Simulation summary

When C3 Ge1 Si4 [Pmm2] (under 3 GPa pressure) is calculated with r2SCAN, the longest distance from Ge to its first shell of neighbours is 2.331 Å and the change in volume is -1.716 %.